Calculated properties

| formula | system | theory | remark | E_seg relative to a substitutional site in bulk Cu (negative if bound) [eV] |
|---|---|---|---|---|
| Nb at the Σ11 (113)[1-10] symmetric tilt grain boundary in fcc Cu | substituting for Cu 1.2 Å from the boundary plane, one solute atom per 0.85 nm² | r2SCAN | this method missed its lab check | -0.16 |